DFT results

Crystal; System; Functional; Remark; Water coverage [H2O per nm²]
the (100) surface of monoclinic (P21/c) ZrO2; with water at a chemical potential of -1.0 eV from a free molecule's energy at 0 K, lowest termination found; r2SCAN+rVV10; not checked against measurements; 7.2
(100) surface of brookite (Pbca) TiO2; long axis a, with water at a chemical potential of -1.0 eV from a free molecule's energy at 0 K, lowest termination found; r2SCAN+rVV10; not checked against measurements; 3.6
m-HfO₂(-111) surface (P21/c phase); with water at a chemical potential of -1.0 eV from a free molecule's energy at 0 K, lowest termination found; r2SCAN+rVV10; not checked against measurements; 6.9
the (100) surface of monoclinic (P21/c) Hf0.5Zr0.5O2; with water at a chemical potential of -1.5 eV from a free molecule's energy at 0 K, lowest termination found; r2SCAN+rVV10; not checked against measurements; 7.3